Simulation summary

| Formula | Symmetry | Case | Theory | Density [g/cm³] | Volume dilatation referred to a perfect lattice of as many sites (uncertain by no less than 0.5 percentage points) [%] |
|---|---|---|---|---|---|
| Al | Fm3̄m | random distribution of Rh on the Al sublattice, defect-to-lattice-site ratio 2.9:100 | GGA-PBEsol | 3.04 | -1.6 |